First-principles data

Within DFT (PBE), AlIn4N6Sc (Cm) is found to have an average distance from Al to its 4 nearest neighbors of 1.960 Å and an average distance from Sc to its 4 nearest neighbors of 2.101 Å.

Within DFT (PBEsol), AgGa4 (Ccce) is found to have a density of states within about 0.4 eV of the Fermi energy of 0.345 states/eV per atom.

A 2D sheet of HfS2 (hafnium disulphide) was studied in HSE03, where its computed VBM–CBM gap equals 1.92 eV.

Within r2SCAN+D3(BJ), a 2D sheet of Sb2SeTe2 (R3m) (1 layer) is found to have a cleaving energy of 0.37 J m⁻².